Simulation summary

According to r2SCAN+rVV10, a shorted capacitor of polar (Pca21) Hf0.5Zr0.5O2 (001) between O-ended RuO2(100) electrodes (8 cation planes thick, ordered alloy, rutile RuO2 strained to fit the film, abrupt single-domain model, polarization counted from cubic fluorite, with 1/2 O added for each outermost cation at its top interface, polarized away from the top interface, at the interface that the polarization points toward) (remark: not checked against measurements; the film became distorted at an interface; the film reconstructed here) has an areal density of contacts from the film's Zr to the electrode's O of 6.3 per nm², a shortest length of contacts from the film's Zr to the electrode's O of 2.04 Å, a mean length of contacts from the film's Zr to the electrode's O of 2.23 Å, an areal density of contacts from the film's Hf to the electrode's Ru of 6.3 per nm², a shortest length of contacts from the film's Hf to the electrode's Ru of 2.69 Å and a mean length of contacts from the film's Hf to the electrode's Ru of 3.23 Å.